Computed values

r²SCAN gives Zr2IrGa (P21/m) an elastic constant (C11) of 241 GPa, an elastic constant (C12) of 107 GPa, an elastic constant (C13) of 96.0 GPa, an elastic constant (C22) of 219 GPa, an elastic constant (C23) of 143 GPa and an elastic constant (C33) of 159 GPa.
r²SCAN predicts that BaCu₅P₃ (Cmcm, #63) has a mean Bader charge (Ba) of 1.30 e, a mean Bader charge (Cu) of 0.25 e and a mean Bader charge (P) of -0.84 e.